missing O atom with H added, near the boundary of amorphous SiO2 on amorphous InGaZnO4 (model 2), 3.2 Å into the amorphous InGaZnO4 from interface 1 / HISS (remark: one site in one model; a metastable level in HSE06; the passivant doesn't stay bonded at the defect; includes a wider rearrangement of the stack; the same calculation in HSE06 missed its lab check) / E(+2/+1) − E_V, with E_V of amorphous InGaZnO4: 1.69 eV
V_O–H complex near the a-Al2O3/a-InGaZnO4 interface, 1.4 Å into the amorphous Al2O3 from interface 2 / HSE06 hybrid DFT (remark: one site in one model; one charge is only metastable; the passivant doesn't stay bonded at the defect; includes a wider rearrangement of the stack; its depth differs with its charge; this method missed its lab check) / E(+3/+1) − E_V, with E_V of amorphous InGaZnO4: 2.78 eV